Within harmonic transition-state theory on RPBE//rev-vdW-DF2, the reaction MoOF4* + SiH3* → MoOF3* + SiH3F* on Mo(110) is found to have a base-10 logarithm of the per-site forward rate constant in s⁻¹ at 200 °C and unit coverages of 7.3, a base-10 logarithm of the per-site forward rate constant in s⁻¹ at 300 °C and unit coverages of 8.2, a base-10 logarithm of the per-site forward rate constant in s⁻¹ at 400 °C and unit coverages of 8.9 and a log10 of the reverse rate coefficient in s⁻¹ per surface site at 300 °C, for unit coverages of the reacting species of -1.4.
Within harmonic transition-state theory on optB88-vdW//rev-vdW-DF2, the elementary step HF(ads) + O(ads) → OH(ads) + F(ads) on Ru(0001) (remark: the same calculation in rev-vdW-DF2 missed its lab check on barriers) is found to have a base-10 logarithm of the per-site forward rate constant in s⁻¹ at 200 °C and unit coverages of 10.9, a base-10 logarithm of the per-site forward rate constant in s⁻¹ at 300 °C and unit coverages of 10.9, a base-10 logarithm of the per-site forward rate constant in s⁻¹ at 400 °C and unit coverages of 11.0 and a log10 of the reverse rate coefficient in s⁻¹ per surface site at 300 °C, for unit coverages of the reacting species of 11.2.
Within harmonic transition-state theory on RPBE//rev-vdW-DF2, Si2H6* → 2 SiH3* on Si-precovered Rh(111) (9.9 Si/nm²) (cell cross-section 1.01 nm^2) (remark: the reactant is unbound in this method, so this means little) is found to have a lg(k_fwd/s⁻¹) at 200 °C of 4.0, a lg(k_fwd/s⁻¹) at 300 °C of 5.3 and a lg(k_fwd/s⁻¹) at 400 °C of 6.2.